At the PBEsol+D3 level, Cs2MgPbTe4 (I-42m) (remark: without LO-TO splitting) shows an ω_max(Γ) of 249 cm-1.
At the SCAN+rVV10 level, rhombohedral AlB₆N₄P₃ (R3m, No. 160) (+3% equibiaxial strain in (0001), other strain components zero) shows a theoretical bandgap of 0.40 eV.